WMo3Se3S3Te2 (Pm), neutral Se vacancy (site 3 of 3), 24-atom cell; PBE+D3(BJ); calculated gap between filled and empty levels: 0.000 eV
ordered Si0.5Ge0.5 (No. 8), neutral Si interstitial, supercell of 36 atoms; GFN1-xTB (tight binding); calculated gap between filled and empty levels: 0.000 eV
ordered GaAs0.5Sb0.5 (No. 156), Ge dopant on a Sb site, 1 out of 9; revTPSS; calculated gap between filled and empty levels: 0.000 eV
beta-ruthenium tetraphosphide (No. 2), Co dopant on a Ru site (site 1 of 2), 1 out of 6; HSE06; calculated gap between filled and empty levels: 1.162 eV; net spin moment of the cell: 1 μB; largest spin moment on one atom: 0.904 μB
NaSi2 (P4132), neutral Na vacancy, 24-atom cell; PBEsol; calculated gap between filled and empty levels: 0.000 eV
W2Mo2Se5Te3 (Cm), neutral W interstitial, 24-atom cell; rev-vdW-DF2; calculated gap between filled and empty levels: 0.000 eV
hafnia (No. 18), N dopant on an O site (site 3 of 3), x_N = 12.5%; HSE06@PBE; calculated gap between filled and empty levels: 2.634 eV; net spin moment of the cell: 1 μB; largest spin moment on one atom: 0.273 μB
AlB3P2As2 (No. 160); PBEsol; calculated gap between filled and empty levels: 0.136 eV
scandium aluminum indium nitride Sc4AlInN6 (No. 65), neutral N vacancy (site 1 of 4), supercell of 24 atoms; PBEsol; calculated gap between filled and empty levels: 0.000 eV
GeBi2S2Te2, Br dopant on a S site (6-fold site) in a sheet, 1 out of 8; PBEsol (remark: doubtful: the moment doesn't fit the electron count, so bands are partly filled on this k-mesh); calculated gap between filled and empty levels: 0.000 eV; calculated widest gap near the Fermi level: 0.203 eV
barium strontium aluminum arsenide BaSrAl2As2 (No. 6); PBE; calculated gap between filled and empty levels: 0.000 eV
In3P2As (P3m1), Ru substituting for In (next to 1 As and 3 P), 1 in 12; LDA; calculated gap between filled and empty levels: 0.000 eV
Te (C2), As substituting for Te (site 2 of 2), under +1.5% of biaxial strain in the (11-20) plane, 1 in 24; r2SCAN+rVV10; calculated gap between filled and empty levels: 0.000 eV
wurtzite gallium(III) arsenide (No. 186), C dopant on an As site, x_C = 25%; rev-vdW-DF2; calculated gap between filled and empty levels: 0.000 eV
ordered PbS0.5Se0.5 (No. 12), Al dopant on a Pb site (next to 2 S and 4 Se), x_Al = 25%; PBEsol; calculated gap between filled and empty levels: 0.000 eV
Sc2AlN3 (P-3m1), Si substituting for N (next to 3 Al and 3 Sc), 8.33% Si; PBE0 (remark: doubtful: the step to a band edge, which was taken from another method's bands, may not hold here); calculated gap between filled and empty levels: 0.000 eV
BiSbTe3, In dopant on a Bi site in a sheet, 1 out of 4; HSE06@PBE; calculated gap between filled and empty levels: 0.861 eV
Zn6S2Se3Te (P3m1), P substituting for Se (site 1 of 3), 1 in 9; LDA; calculated gap between filled and empty levels: 0.000 eV
Si6C5Ge (No. 146), neutral C vacancy (site 3 of 3), supercell of 24 atoms; PBEsol (remark: doubtful: the moment doesn't fit the electron count, so bands are partly filled on this k-mesh); calculated gap between filled and empty levels: 0.000 eV
In2AlGaSb4 (I-42m), Mg substituting for Ga, 1 in 4; PBEsol; calculated gap between filled and empty levels: 0.000 eV; calculated widest gap near the Fermi level: 0.200 eV
PdSeS (No. 14); r2SCAN; calculated gap between filled and empty levels: 0.000 eV
Ga2Al3AsSb4 (Cm), neutral Al vacancy (site 1 of 3), 30-atom cell; PBEsol (remark: doubtful: the moment doesn't fit the electron count, so bands are partly filled on this k-mesh); calculated gap between filled and empty levels: 0.000 eV
InGaPSb (No. 160); HSE06+D3(BJ); calculated gap between filled and empty levels: 0.000 eV
Cd4SSeTe2 (No. 160), neutral Cd interstitial, supercell of 32 atoms; PBE; calculated gap between filled and empty levels: 0.000 eV